When amorphous Si0.9Zr0.1O2 on GaAs is calculated with dielectric-dependent PBE0 (remark: a learned potential made the glass; this method failed its lab check), the calculated Eg,ins is 9.391 eV.
We ran dielectric-dependent PBE0 on amorphous Be0.5Hf0.5O1.29N0.14 on 4H-SiC (remark: a learned potential made the glass) and found that its calculated Eg,ins is 5.746 eV.
When amorphous Zr0.8Ta0.2O2.1 on monolayer WSe2 is calculated with dielectric-dependent PBE0 (remark: a learned potential made the glass; this method failed its lab check), the calculated Eg,ins is 5.549 eV.
We ran dielectric-dependent PBE0 on the a-Zr0.6Ta0.4O2.2/GaAs heterojunction (remark: a learned potential made the glass; this method failed its lab check) and found that its calculated Eg,ins is 5.487 eV.
We ran dielectric-dependent PBE0 on the a-Zn0.9Al0.1O1.05/GaN heterojunction (remark: a learned potential made the glass) and found that its calculated Eg,ins is 3.342 eV.
We ran dielectric-dependent PBE0 on the a-Al0.9Ti0.1O1.55/GaN heterojunction (remark: a learned potential made the glass) and found that its calculated Eg,ins is 6.973 eV.
When amorphous Be0.8La0.2O0.67N0.29 on 4H-SiC is calculated with dielectric-dependent PBE0 (remark: a learned potential made the glass), the calculated Eg,ins is 5.141 eV.
When the a-Dy0.9Si0.1O1.33N0.15/4H-SiC heterojunction is calculated with dielectric-dependent PBE0 (remark: a learned potential made the glass; 4f levels left out), the calculated Eg,ins is 4.736 eV.
When the a-Zn0.6Sc0.4O1.2/GaN heterojunction is calculated with dielectric-dependent PBE0 (remark: a learned potential made the glass), the calculated Eg,ins is 4.380 eV.
We ran dielectric-dependent PBE0 on amorphous Zr0.7Nb0.3O2.15 on GaN (remark: a learned potential made the glass) and found that its calculated Eg,ins is 5.053 eV.
We ran dielectric-dependent PBE0 on the a-Al0.6Hf0.4O1.7/4H-SiC heterojunction (remark: a learned potential made the glass) and found that its calculated Eg,ins is 6.811 eV.
We ran dielectric-dependent PBE0 on the a-Zn0.8Ba0.2O/4H-SiC heterojunction (remark: a learned potential made the glass) and found that its calculated Eg,ins is 3.582 eV.
When the a-Ga0.9La0.1O1.5/4H-SiC heterojunction is calculated with dielectric-dependent PBE0 (remark: a learned potential made the glass), the calculated Eg,ins is 4.922 eV.
We ran dielectric-dependent PBE0 on the a-Ga0.6Zr0.4O1.46N0.16/monolayer WSe2 heterojunction (remark: a learned potential made the glass; this method failed its lab check) and found that its calculated Eg,ins is 4.879 eV.
When the a-LaYO3/monolayer WS2 heterojunction is calculated with dielectric-dependent PBE0 (remark: a learned potential made the glass; this method failed its lab check), the calculated Eg,ins is 5.385 eV.
We ran dielectric-dependent PBE0 on the a-Sc0.6Ti0.4O1.7/GaN heterojunction (remark: a learned potential made the glass) and found that its calculated Eg,ins is 5.231 eV.